formula  theory  remark  result
O vacancy binding two H atoms in amorphous In-Ga-Zn-O (In:Ga:Zn = 1:3:2)  DFT (r2SCAN)  a learned potential made the glass; not checked against measurements; the RPA puts such levels lower in energy  standard deviation over sites of the transition level (+2/0) 0.21 eV; standard deviation over sites of the transition level (+2/0, after any downhill hop at each charge) 0.31 eV
F on O's site in amorphous In-Ga oxide (In:Ga = 1:5)  DD-PBE0  a learned potential made the glass; not checked against measurements; some of its traps are shallow in r2SCAN, and may ionise in a larger cell  standard deviation over sites of the transition level (+1/-1) 0.29 eV
substitutional N at the O site in low-density amorphous InGaZnO4 (ρ = 5.24 g/cm³)  HISS  a learned potential made the glass; not checked against measurements, and a related check on crystals missed  standard deviation over sites of the transition level (+1/-1) 0.26 eV; standard deviation over sites of the transition level above valence band (+1/-1) 0.26 eV
O at an interstitial site in a-In2O3  HISS  a learned potential made the glass; not checked against measurements, and a related check on crystals missed  standard deviation over sites of the transition level (0/-2) 0.34 eV; standard deviation over sites of the transition level above valence band (0/-2) 0.38 eV
O vacancy binding two H atoms in amorphous In-Ga-Zn-O (In:Ga:Zn = 2:1:2)  DD-PBE0  a learned potential made the glass; not checked against measurements  standard deviation over sites of the transition level (+2/0) 0.10 eV; standard deviation over sites of the transition level (+2/0, after any downhill hop at each charge) 0.16 eV
interstitial H in amorphous In-Ga-Zn oxide (In:Ga:Zn = 3:1:2)  DD-PBE0  a learned potential made the glass; not checked against measurements  standard deviation over sites of the transition level (+1/-1, counting only the hydride at -1) 0.21 eV
one F atom replacing one O atom in amorphous In-Zn oxide (In:Zn atomic ratio 2:1)  hybrid DFT (HSE06)  a learned potential made the glass; not checked against measurements; only 8 of 16 sites gave a value; some sites trap no further electrons; some of its traps are shallow in r2SCAN, and may ionise in a larger cell  standard deviation over sites of the transition level (+1/-1) 0.32 eV
N on O's site in amorphous In-Zn oxide (In:Zn = 5:1)  hybrid DFT (HSE06)  a learned potential made the glass; not checked against measurements, and a related check on crystals missed; a single hole may be bound too weakly  standard deviation over sites of the transition level (+1/0) 0.37 eV; standard deviation over sites of the transition level (0/-1) 0.42 eV; standard deviation over sites of the transition level above valence band (+1/0) 0.43 eV; standard deviation over sites of the transition level above valence band (0/-1) 0.47 eV
interstitial H in amorphous In-Ga-Zn oxide (In:Ga:Zn = 4:2:3)  HISS  a learned potential made the glass; not checked against measurements; some of its traps are shallow in r2SCAN, and may ionise in a larger cell  standard deviation over sites of the transition level (+1/-1) 0.27 eV; standard deviation over sites of the transition level (+1/-1, after any downhill hop at each charge) 0.24 eV
one Cl atom replacing one O atom in amorphous Ga-Zn oxide (Ga:Zn atomic ratio 1:5)  HSE06 (relaxed in HSE06)  a learned potential made the glass; not checked against measurements; some of its traps are shallow in r2SCAN, and may ionise in a larger cell  standard deviation over sites of the transition level (+1/-1) 0.44 eV
an O vacancy in amorphous In-Ga oxide (In:Ga = 3:1)  DFT (r2SCAN)  a learned potential made the glass; not checked against measurements; the RPA puts such levels lower in energy; leaves out sites that trap nothing; some of its traps are shallow in r2SCAN, and may ionise in a larger cell  standard deviation over sites of the transition level (+2/0) 0.30 eV; standard deviation over sites of the transition level (+2/0, after any downhill hop at each charge) 0.32 eV; standard deviation over sites of the transition level (+2/0, with both charges kept at one site) 0.27 eV
interstitial H in amorphous In-Ga oxide (In:Ga = 1:1)  hybrid DFT (HSE06)  a learned potential made the glass; not checked against measurements; the RPA puts such levels lower in energy; some of its traps are shallow in r2SCAN, and may ionise in a larger cell  standard deviation over sites of the transition level (+1/-1) 0.17 eV; standard deviation over sites of the transition level (+1/-1, after any downhill hop at each charge) 0.16 eV
hydrogen interstitial defect in a-Ga-Zn-O, Ga/Zn = 5/1  HISS  a learned potential made the glass; not checked against measurements; some of its traps are shallow in r2SCAN, and may ionise in a larger cell  standard deviation over sites of the transition level (+1/-1) 0.17 eV; standard deviation over sites of the transition level (+1/-1, after any downhill hop at each charge) 0.18 eV
a-In-Ga-Zn-O (In:Ga:Zn = 2:2:1) containing an H_i defect  DD-PBE0  a learned potential made the glass; not checked against measurements; some of its traps are shallow in r2SCAN, and may ionise in a larger cell  standard deviation over sites of the transition level (+1/-1) 0.25 eV; standard deviation over sites of the transition level (+1/-1, after any downhill hop at each charge) 0.25 eV
single H trapped at an O vacancy in amorphous Ga–Zn–O with an Ga:Zn cation ratio of 1:1  DFT (r2SCAN)  a learned potential made the glass; not checked against measurements; the RPA puts such levels lower in energy; some of its traps are shallow in r2SCAN, and may ionise in a larger cell  standard deviation over sites of the transition level (+1/-1) 0.26 eV; standard deviation over sites of the transition level (+1/-1, after any downhill hop at each charge) 0.26 eV
a-In-Ga-Zn-O (In:Ga:Zn = 2:1:3) containing an H_i defect  HISS  a learned potential made the glass; not checked against measurements; some of its traps are shallow in r2SCAN, and may ionise in a larger cell  standard deviation over sites of the transition level (+1/-1) 0.19 eV; standard deviation over sites of the transition level (+1/-1, after any downhill hop at each charge) 0.21 eV